Computed values

Formula & Case & Method & Remark & Absolute value of the vacuum-level discontinuity across the film [eV] \\
\hline
free-standing (110)-oriented anatase TiO$_2$ film (I41/amd, 12 cation layers thick) & HF coverage of 1 per 25 Å² on each side & PBEsol on r²SCAN+rVV10 geometries & not checked against measurements; sensitive to the arrangement of H & 0.01 \\